AM05 gives rhombohedral InGaZnO4 (space group R3m) a mean atomic volume of 11.9 Å³/atom. PET-OMat-S (machine-learned potential) predicts that monoclinic Zn2SnGeN4 (space group Pc) (-2% strain applied along the [100] axis) has an energy difference ΔE with respect to the unstrained lattice of 4.146 meV/atom and a uniaxial stress (+ tensile, − compressive) of -5.118 GPa. GGA-PBE predicts that wurtzite GaAs has a calculated band gap Eg of 0.18 eV. In experiments on GaAs (ZnS type, F-43m), the band gap is 1.35 eV (298 K). PBE0@PBE gives monoclinic GeSiN2O (space group P21) (biaxially strained by +2% in the (100) plane, cell otherwise fixed) a calculated lowest direct bandgap of 5.509 eV.